Simulation summary

[PET-OMat-S (machine-learned potential)] V6Ga2C (space group I4/mmm, No. 139): formation enthalpy = -0.3 eV/atom
[rev-vdW-DF2] Ni2Ga2S5 (space group P6_3/mmc, No. 194): mean density of states in a window of roughly ±0.4 eV centred on EF = 0.471 states/eV per atom
[DFT-LDA] Zr4NiGaN2 (space group P-6m2, No. 187), lattice parameters set to Ti4NiGaN2 values: calculated band gap = 0.0 eV
[PET-OMat-S (machine-learned potential)] LaCoIrAsP (space group C222, No. 21) (remark: without LO-TO splitting): highest Γ-point phonon frequency = 381 1/cm
[DFT (PBEsol)] V4W (space group I4/m, No. 87): lowest zone-centre optic mode frequency (negative when imaginary) = 174.9 1/cm
[EAM (force field)] Co3PtNi2 (space group P2/m, No. 10), +0.75% uniaxial strain parallel to [010]: V/N = 12 A^3/atom
[BEEF-vdW] Mg2Hg6S5Se3 (space group P3m1), +1.2% biaxial strain in the (11-20) plane: E(ε) − E(0) = 1.433 meV per atom, average in-plane stress (tensile positive) = 0.728 GPa
[DFT-LDA] Sr2ZrO2Se2 (space group I4/mmm): elastic stiffness coefficient c13 = 28.57 GPa, elastic stiffness coefficient c33 = 122.7 GPa, elastic stiffness coefficient c44 = 34.12 GPa, isotropic Poisson ratio (VRH) = 0.242, polycrystalline P-wave velocity = 5.351 km/s, vt (polycrystal) = 3.123 km/s